- gas-phase abstraction Pt(MeCp)(CH3)3 + H → Pt(cyclo[C(CH2)CHCHCHCH])(CH3)3 + H2: ωB97X-D3(BJ) C–H interatomic distance for the bond that reacts in the first reactant 1.10 angstrom, BO_Mayer(C–H) of the reacting bond in reactant 1 0.95, Hirshfeld stockholder charge of the first reactant's platinum atom 0.49 e, Hirshfeld atomic charge of the carbon at the reaction centre in the first reactant -0.11 e
- single Ni adatom on a 1-ML pseudomorphic Ni film on Cu(100): transition-state theory on PBEsol (remark: not checked against measurements; the added element's arrangement is assumed; the prefactor is assumed, and may be tenfold off) exchange frequency per pathway with a surface atom at 25 °C 140000 s⁻¹, exchange frequency per pathway with a surface atom at 100 °C 4.5e+06 s⁻¹, exchange frequency per pathway with a surface atom at 250 °C 2.4e+08 s⁻¹, exchange frequency per pathway with a surface atom at 400 °C 2.1e+09 s⁻¹
- methylated amorphous SiO2 (a model of SiOCH), with 2.8 Si-CH3 and 1.4 OH per nm², reaction O-H* + Hf(NEtMe)4 → O-Hf(NEtMe)3* + HNEtMe (Hf(NEtMe)4 = tetrakis(ethylmethylamido)hafnium), 1.45 nm² cell, gas at 10 Pa: transition-state theory on rev-vdW-DF2//r2SCAN+rVV10 (remark: this method missed its lab check on sticking probabilities; an upper limit; no saddle was found; one patch of a glass that a learned potential made; the slab may have a lower form) log10 of the reactive sticking coefficient at 250 °C 0.0
- the reaction AlH(N(CH3)3)* → Al(N(CH3)3)* + H* on W(110): harmonic transition-state theory on r2SCAN+rVV10//rev-vdW-DF2 (remark: the same calculation in rev-vdW-DF2 missed its lab check on barriers) decadic logarithm of the forward rate coefficient in s⁻¹ at 200 °C 12.7, decadic logarithm of the forward rate coefficient in s⁻¹ at 300 °C 12.8, decadic logarithm of the forward rate coefficient in s⁻¹ at 400 °C 12.9, log10 of the backward rate constant in site⁻¹ s⁻¹ at 300 °C and unit coverages 10.5
- uncovered (111) face of rhodium, surface Rh atom (bonded to 9 Rh, and to O of the adsorbate; level with the adsorbate-free surface's top heavy atom) beside intact adsorbed dicobalt hexacarbonyl tert-butylacetylene, θ = 1.01 nm⁻²: PBEsol ΔSCF on r2SCAN+rVV10 geometries (remark: its lab check passed, but had no case like this; at best metastable, as a reacted form is lower) binding energy of the Rh 3d5/2 photoemission line (zero at the Fermi level, calibrated using one measured line) 306.86 eV, Rh 3d5/2 chemical shift referenced to the substrate's own Rh 3d5/2 line -0.36 eV
- monoclinic ZrO2 (P21/c), Os on Zr's site, net spin 0 μB at charge -2 and 1 μB at charge -3, in a metastable form at charge -2: DD-r2SCAN (remark: a lower electronic state was found; one charge is never the lowest (negative U); from an extrapolated curve; such values missed their lab check) E_rel (q = -3, from the q = -2 geometry) 3.06 eV
- tellurium-doped Hf₀.₅Zr₀.₅O₂, orthorhombic, space group Pbcn (No. 60), 6.25% cation-site doping, σ = 0, single SQS configuration, Hf₁₅Zr₁₅Te₂O₆₄: r2SCAN+rVV10 effective CN of O 2.9, average bond length of O 2.092 angstrom
- gas-phase reaction GaEt3(CO) → GaEt3 + CO: r2SCAN-D4//PBE0-D3(BJ) (remark: this method missed its lab check) ΔH_diss(298 K) of the bond 24.8 kJ/mol